## alpha-aluminum oxide (space group R-3c), Y(Al)-Mg(Al) associate, charge 0, spin 1/2, about C1 symmetry, nucleus: O with 3 Al at 1.87 to 1.97 Å and 1 Mg at 2.30 Å, with the most spin
PBEsol on HSE06 geometries results
isotropic ¹⁷O hyperfine coupling a: -27.9 MHz
axial ¹⁷O hyperfine coupling b (A∥ = a + 2b): -72.8 MHz
quadrupole coupling eQVzz/h of ¹⁷O: -6.56 MHz
net spin on the atom (in its Voronoi cell): 0.457 electrons

## baddeleyite-type hafnia, Y(Hf)-N(O) associate, charge +3, spin 1/2, on the O site with 3 Hf at a mean 2.08 Å, about C1 symmetry, nucleus: O with 4 Hf at 2.12 to 2.26 Å, 2.53 Å from the atom with the most spin
DD-PBE0 on HSE06 geometries results
isotropic ¹⁷O hyperfine coupling a: -9.48 MHz
axial ¹⁷O hyperfine coupling b (A∥ = a + 2b): -3.27 MHz
quadrupole coupling eQVzz/h of ¹⁷O: -0.97 MHz
net spin on the atom (in its Voronoi cell): 0.018 electrons

## monoclinic ZrO2 (space group P21/c), Mg on Zr's site next to a vacancy of O, charge -1, spin 1/2, on the O site with 3 Zr at a mean 2.09 Å, about C1 symmetry, nucleus: O with 4 Zr at 2.12 to 2.27 Å, 4.95 Å from the atom with the most spin
r2SCAN on HSE06 geometries results
remark: in a test radical the isotropic part was over 25% off the all-electron value
isotropic ¹⁷O hyperfine coupling a: -7.36 MHz
axial ¹⁷O hyperfine coupling b (A∥ = a + 2b): -1.22 MHz